Q: What does r2SCAN meta-GGA give for Hf3Na2Cl8 in R3m (+1.5% biaxial strain parallel to (11-20))?
A: The calculated minimum vertical band gap is 0.596 eV.